1. SnTi3Ba4S12 (I4mm, no. 107): r²SCAN formation energy per atom -1.71 eV atom⁻¹
2. Ga2In3Te5 (C2/m, no. 12): r²SCAN formation energy per atom -0.32 eV atom⁻¹
3. cadmium metagermanate perovskite: HSE06 formation energy per atom -1.40 eV atom⁻¹
4. Ga2AgNaSe4 (I-4, no. 82): PBEsol formation energy per atom -0.60 eV atom⁻¹
5. Ag2Al (P21/m): r2SCAN+SOC (remark: doubtful: it includes the strain energy of another functional's geometry) formation energy per atom -0.05 eV atom⁻¹
6. OsAl2 (I4/mmm): SevenNet-0 (machine-learned potential) formation energy per atom -0.58 eV atom⁻¹
7. AlGaSrSe4 (P4/nbm, no. 125): LDA (remark: doubtful: it includes the strain energy of another functional's geometry) formation energy per atom -1.14 eV atom⁻¹
8. Ir6Hf5Mg (Immm, no. 71): HSE06 (remark: doubtful: it includes the strain energy of another functional's geometry) formation energy per atom -1.01 eV atom⁻¹
9. Pd6BBi2 (Fm-3m, no. 225): vdW-DF2 (remark: doubtful: it includes the strain energy of another functional's geometry) formation energy per atom -0.04 eV atom⁻¹
10. Pd4PtFe5 (P4/mmm, no. 123): PET-OMat-S (machine-learned potential) formation energy per atom -0.10 eV atom⁻¹
11. β-WB (Cmcm): SevenNet-0 (machine-learned potential) formation energy per atom -0.47 eV atom⁻¹; vs measured: WB (α, tetragonal Bg α-MoB-type, I41/amd): formation enthalpy = -63 kJ/mol (298 K)
12. Pb3CdZr5 (P63/mcm, no. 193): HSE06 (remark: doubtful: it includes the strain energy of another functional's geometry) formation energy per atom -0.35 eV atom⁻¹
13. ScTiNi (P-62m): r²SCAN (remark: doubtful: it includes the strain energy of another functional's geometry) formation energy per atom -0.33 eV atom⁻¹
14. Sn4PbSeTe4 (I4/mmm, no. 139): SevenNet-0 (machine-learned potential) formation energy per atom -0.37 eV atom⁻¹
15. SrPdP (I41md): PET-OMAD-S (machine-learned potential) formation energy per atom -1.02 eV atom⁻¹
16. InAlGa6SrBa (Imm2, no. 44): r²SCAN formation energy per atom -0.44 eV atom⁻¹
17. Sc10SbAs7Se2 (Pm, no. 6): HSE06 formation energy per atom -1.62 eV atom⁻¹
18. chalcopyrite CdSiSb2: HSE06 formation energy per atom 0.00 eV atom⁻¹
19. Al4InSb5 (I-4, no. 82): PET-OMat-S (machine-learned potential) formation energy per atom -0.14 eV atom⁻¹
20. Ni6ZrSi4 (P-6m2, no. 187): PBEsol formation energy per atom -0.75 eV atom⁻¹
21. Hg2Ag3LiSi2Se8 (P1, no. 1): PET-MAD-S 1.6 (machine-learned potential) formation energy per atom -0.45 eV atom⁻¹
22. NiSiP2 (P3m1, no. 156): r²SCAN formation energy per atom -0.28 eV atom⁻¹
23. ZnCdMnNbO6 (P1): TM (remark: doubtful: it includes the strain energy of another functional's geometry) formation energy per atom -1.90 eV atom⁻¹
24. AlLaGe2 (Cmcm, no. 63): PET-OMAD-S (machine-learned potential) formation energy per atom -0.50 eV atom⁻¹
25. AgCuPd2Ca4P4 (Imm2, no. 44): PET-OMat-S (machine-learned potential) formation energy per atom -0.91 eV atom⁻¹
26. ZrHf2Sc3N6 (C2/m, no. 12): TM (remark: doubtful: it includes the strain energy of another functional's geometry) formation energy per atom -2.01 eV atom⁻¹
27. BiHg6Ag2SbO12 (R-3, no. 148): WC (remark: doubtful: it includes the strain energy of another functional's geometry) formation energy per atom -0.58 eV atom⁻¹
28. Ca4Sb2N (I4/mmm, no. 139): r2SCAN+SOC (remark: doubtful: it includes the strain energy of another functional's geometry) formation energy per atom -1.19 eV atom⁻¹
29. Pt4HfS4Se6 (C2/m, no. 12), two-dimensional (2D) nanosheet, 1-layer-thick film: optB88-vdW (remark: doubtful: it includes the strain energy of another functional's geometry) formation energy per atom -0.57 eV atom⁻¹
30. Np4O4IBr3 (I4mm, no. 107): SevenNet-l3i5 (machine-learned potential) (remark: doubtful: it includes the strain energy of another functional's geometry) formation energy per atom -2.26 eV atom⁻¹
31. GaAlMgSe2Te2 (C2, no. 5): HSE06 formation energy per atom -0.84 eV atom⁻¹
32. Ca5Ag4Zn (P4/mmm): LDA (remark: doubtful: it includes the strain energy of another functional's geometry) formation energy per atom -0.29 eV atom⁻¹